With r2SCAN, we obtain for the osmium self-interstitial in OsAl (#221) (remark: this method missed its lab check on diffusion in compounds; uses lower magnetic states in which it wasn't relaxed) a migration energy of 0.28 eV and a Q (formation plus migration), stoichiometric crystal at 300 °C of 6.56 eV. With ωB97M-V//PBE0-D3(BJ), we obtain for the gas-phase reaction MoCl2(NH2)3 → MoCl(NH2)3 + Cl (remark: a ground state's spin is unsure) a ΔH_diss(298 K) of the bond of 317.9 kJ/mol, a Gibbs free energy of reaction at 298 K and 1 bar of 271 kJ/mol, a Gibbs free energy of reaction at 500 K and 1 bar of 238 kJ/mol and a Gibbs free energy of reaction at 700 K and 1 bar of 206 kJ/mol. Calculations on the band of the up-and-down vibration of H bonded to three W (mixed with the in-plane vibration of H bonded to three W; 2 modes per cell) at the reacting site after the step H2 → H* + H* (H2 dissociates at a bond to H) on bare tungsten (110) substrate (A_cell = 1.1 nm²) with rev-vdW-DF2 (remark: such values missed their lab check in r2SCAN+rVV10; the product may have lower forms) yield an intensity-weighted centroid of the harmonic frequencies of 1231 1/cm. Calculations on a nitrogen substitutional on oxygen in wurtzite zinc oxide (#186) (charge +2, spin 1/2, about Cs symmetry, nucleus: Zn with 3 O at 1.95 to 1.96 Å and 1 N at 2.13 Å, 2.13 Å from the atom with the most spin, mean of 2 alike) with HSE06 (remark: this charge is never the stable one; the isotropic part lacks core polarization) yield a ⁶⁷Zn isotropic hyperfine interaction A_iso of 23.0 MHz and a ⁶⁷Zn dipolar hyperfine coupling T (A∥ = a_iso + 2T) of 4.58 MHz.